DFT results

With DFT-PBEsol, we obtain for Cl1 Ga1 H4 Na2 O4 (P4/nmm, No. 129) (remark: doubtful) a hole effective mass (harmonic mean over directions) of 4.196 m_e.
Calculations on dizirconium silicide (I4/mcm, No. 140) (+0.75% uniaxial strain parallel to [001]) with rMS-RPBEl yield an electronic DOS in a window of about ±0.2 eV centered on the Fermi energy of 0.543 states/eV per atom, a strain energy per atom of 0.728 meV per atom and a stress along the uniaxial loading direction (positive for tension) of 1.522 GPa.
Calculations on CaBi4O6Br2 (I4/mmm) with HSE06+D3(BJ) (remark: doubtful) yield a calculated electronic band gap of 0.60 eV.
Calculations on Hg3 Pb1 Te4 (P-43m, No. 215) with MN12-SX yield a calculated direct gap E_g,dir of 1.029 eV.
Calculations on Au4 In3 Y2 (P-3m1, No. 164) with PET-OMat-S (machine-learned potential) (remark: without LO-TO splitting) yield a highest optical phonon frequency at Γ of 137 cm-1.
Calculations on Ag1 Al1 Pd1 Zn1 (P4/nmm, No. 129) with DFT-HSE06 (remark: doubtful: it includes the strain energy of another functional's geometry) yield an energy difference ΔE with respect to the F-43m ordered configuration of -19.72 meV per atom.
With SevenNet-l3i5 (machine-learned potential), we obtain for ordered In0.5Ga0.5Se0.25Te0.75 (R3m, No. 160) a mean atomic volume of 27.6 Å3/atom.
With DFT-PBEsol, we obtain for Cd1 Mg4 S6 Sn1 (P2/m, No. 10) a mean atomic volume of 18.9 Å3/atom.
Calculations on Ge1 Ir1 Te4 (P2/m, No. 10) with r2SCAN+rVV10 yield a Debye characteristic temperature from elastic data of 224.5 K.
Calculations on CH3SiNO (Pnma) (at 4 GPa) with evGW0@r2SCAN yield a calculated direct gap E_g,dir of 8.950 eV.
With SOGGA, we obtain for Ir2CoPdSi2 (P3m1) an electronic DOS in a window of about ±0.4 eV centered on the Fermi energy of 0.642 states/eV per atom, a spin polarisation in the vicinity of the Fermi level of -24.35 % and a largest atomic spin magnetic moment of 1.036 μB.
With PET-MAD-S 1.6 (machine-learned potential), we obtain for ordered Hf0.25Zr0.25Ti0.5PdCuGa (I-42m, No. 121) (under 7.5 GPa) a mean atomic volume of 14.2 Å3/atom.
With DFT-r2SCAN, we obtain for Al2 Be8 Co1 Ir1 (P-4m2, No. 115) (under 6 GPa) an energy at which optical absorption first reaches 10 per micrometre of 1.112 eV, an optical reflectance for 589 nm light of 46.94 %, a n(589 nm) of 4.711, a k (589 nm) of 1.703, a n(193 nm) of 2.107 and a k (193 nm) of 2.593.
With DFT-r2SCAN, we obtain for Ga4 Zr3 (Immm, No. 71) (-1% (001) biaxial strain) a longest Zr–neighbour distance in the first coordination sphere of 3.235 Å and an out-of-plane strain normal to (001) of 0.477 %.
With vdW-DF2, we obtain for C46H26Br6N8O12 (P-1, No. 2) (remark: doubtful) a m_e* of 7.57 m_e.
Calculations on In1 Pb1 Te2 (P4/mmm, No. 123) (in the unit cell of InGeTe2) with DFT-HSE06 yield an electronic DOS in a window of about ±0.2 eV centered on the Fermi energy of 0.308 states/eV per atom and an avg. Fermi velocity v_F of 7.540 10⁵ m/s.
Calculations on Mo3SiC (Cmcm) with optB88-vdW yield an electronic DOS in a window of about ±0.2 eV centered on the Fermi energy of 0.687 states/eV per atom.
Calculations on Ba1 Ge1 O8 S2 (R-3m, No. 166) with MACE-MPA-0 (machine-learned potential) yield a formation energy per atom of -1.89 eV/atom.
Calculations on Br3 Hg1 Rb1 (Pm-3m, No. 221) with optB88-vdW yield a mean atomic volume of 34.8 Å3/atom.
With WC, we obtain for Ti3Au (Pm-3m) (on the lattice of Ti3Cu) a calculated electronic band gap of 0.00 eV. Experiment gives unstrained Ti3Au (A15, Pm-3n) a band gap of 0 eV (a metal, no gap).
Calculations on BaAuSn (Pnma) with PET-OMat-S (machine-learned potential) (remark: without LO-TO splitting) yield a highest optical phonon frequency at Γ of 127 cm-1.
With GFN1-xTB (tight binding), we obtain for tungsten sulfoselenide (C2/m, No. 12) (C2/m configuration, 65% heteroatomic pairs) (remark: doubtful: it relaxed to a cell whose proportions differ from the given one's by over 8%) a mean atomic volume of 17.9 Å3/atom.
Calculations on Cu1 F8 Fe2 Sr1 (Cmmm, No. 65) with DFT-PBEsol yield a formation energy per atom of -2.30 eV/atom.
With rev-vdW-DF2, we obtain for CaSbSe3 (R-3) a m_e* of 0.64 m_e.